Calculated properties

PET-OMat-S (machine-learned potential) run on PbSi5C3Ge3 (No. 156) finished: arithmetic mean of the Voigt and Reuss shear moduli = 51.23 GPa, E_VRH = 129.5 GPa, C11 = 147.5 GPa, C12 = 53.55 GPa, C13 = 54.40 GPa, C33 = 212.2 GPa
PET-OMat-S (machine-learned potential) run on In6AlN2As5 (Cm) finished: arithmetic mean of the Voigt and Reuss shear moduli = 29.79 GPa, E_VRH = 76.83 GPa, Poisson's ratio (Hill) = 0.290, empirical-model Hv = 4.498 GPa, longitudinal acoustic velocity (polycrystalline average) = 4.279 km/s, speed of sound (shear waves, polycrystal) = 2.329 km/s
PET-OMAD-S (machine-learned potential) run on GaAlNP (R3m) finished: arithmetic mean of the Voigt and Reuss shear moduli = 52.49 GPa, E_VRH = 135.5 GPa, C11 = 167.0 GPa, C12 = 66.93 GPa, C13 = 66.71 GPa, C33 = 249.9 GPa
SevenNet-0+D3(BJ) (machine-learned potential) run on Be5ZnO6 (Cm) finished: arithmetic mean of the Voigt and Reuss shear moduli = 106.8 GPa, E_VRH = 271.2 GPa
LDA run on AlAs (aluminium arsenide) (No. 205) finished: arithmetic mean of the Voigt and Reuss shear moduli = 45.43 GPa, E_VRH = 113.0 GPa, C11 = 131.1 GPa, C12 = 44.81 GPa, C44 = 47.03 GPa; vs experiment: AlAs (F-43m): shear modulus = 42.4 GPa, Young's modulus = 116 GPa
Stillinger-Weber (force field) run on Hg5S4Se (No. 160) finished: arithmetic mean of the Voigt and Reuss shear moduli = 22.97 GPa, E_VRH = 61.64 GPa, C11 = 97.44 GPa, C12 = 51.05 GPa, C13 = 46.14 GPa, C33 = 101.7 GPa
PBEsol run on ZnF2 (zinc difluoride) (No. 60) finished: arithmetic mean of the Voigt and Reuss shear moduli = 33.04 GPa, E_VRH = 89.63 GPa, Poisson's ratio (Hill) = 0.356, longitudinal acoustic velocity (polycrystalline average) = 5.429 km/s, speed of sound (shear waves, polycrystal) = 2.565 km/s, Debye temperature (elastic) = 381.9 K; vs experiment: ZnF2 (P42/mnm): shear modulus = 39.4 GPa, Debye temperature = 280 K (effective value from Lamb-Mössbauer factor, 67Zn Mössbauer recoil-free fraction); ZnF2 (rutile, P42/mnm): Poisson's ratio = 0.334 (296 K, Hill average from single-crystal elastic constants, ultrasonic pulse), longitudinal speed of sound = 5.737 km/s (298 K, Hill average of single-crystal constants, ultrasonic pulse), transverse speed of sound = 2.818 km/s (298 K, Hill average of single-crystal constants, ultrasonic pulse)
MACE-MPA-0 (machine-learned potential) run on AlB3P4 (P-43m) finished: arithmetic mean of the Voigt and Reuss shear moduli = 54.56 GPa, E_VRH = 140.6 GPa, C11 = 154.7 GPa, C12 = 89.08 GPa, C44 = 76.73 GPa, Poisson's ratio (Hill) = 0.289
PET-OMAD-S (machine-learned potential) run on Rb6Cl5Br (No. 65) finished: arithmetic mean of the Voigt and Reuss shear moduli = 10.85 GPa, E_VRH = 27.38 GPa
PBE+D3(BJ) run on calcium magnesium antimonide CaMg2Sb2 (No. 164) finished: arithmetic mean of the Voigt and Reuss shear moduli = 28.89 GPa, E_VRH = 71.33 GPa, C11 = 86.16 GPa, C12 = 30.91 GPa, C13 = 24.47 GPa
MEAM (force field) run on intermetallic MnFe3 (No. 65) finished: arithmetic mean of the Voigt and Reuss shear moduli = 46.88 GPa, E_VRH = 128.4 GPa, Poisson's ratio (Hill) = 0.369, longitudinal acoustic velocity (polycrystalline average) = 5.404 km/s, speed of sound (shear waves, polycrystal) = 2.460 km/s, Debye temperature (elastic) = 361.4 K
PET-OMat-S+D3(BJ) (machine-learned potential) run on Cs3LiGe4 (Pnma) finished: arithmetic mean of the Voigt and Reuss shear moduli = 6.46 GPa, E_VRH = 16.91 GPa, Poisson's ratio (Hill) = 0.309, longitudinal acoustic velocity (polycrystalline average) = 2.357 km/s, speed of sound (shear waves, polycrystal) = 1.239 km/s, Debye temperature (elastic) = 126.9 K
PET-OMat-S (machine-learned potential) run on hafnium vanadium oxide HfVO4 (No. 26) finished: arithmetic mean of the Voigt and Reuss shear moduli = 24.01 GPa, E_VRH = 65.30 GPa, Poisson's ratio (Hill) = 0.360, longitudinal acoustic velocity (polycrystalline average) = 5.010 km/s, speed of sound (shear waves, polycrystal) = 2.346 km/s, Debye temperature (elastic) = 296.7 K
SevenNet-0 (machine-learned potential) run on intermetallic HfMnW (No. 74) finished: arithmetic mean of the Voigt and Reuss shear moduli = 37.66 GPa, E_VRH = 105.0 GPa
MACE-MPA-0 (machine-learned potential) run on Li2TaNbO6 (R-3) finished: arithmetic mean of the Voigt and Reuss shear moduli = 95.42 GPa, E_VRH = 233.7 GPa, C11 = 266.2 GPa, C12 = 56.11 GPa, C13 = 94.57 GPa, C33 = 250.2 GPa
SevenNet-l3i5 (machine-learned potential) run on cerium zirconium oxide Ce3ZrO8 (No. 123) finished: arithmetic mean of the Voigt and Reuss shear moduli = 75.85 GPa, E_VRH = 200.8 GPa, C11 = 288.1 GPa, C12 = 177.2 GPa, C13 = 103.7 GPa, C33 = 358.9 GPa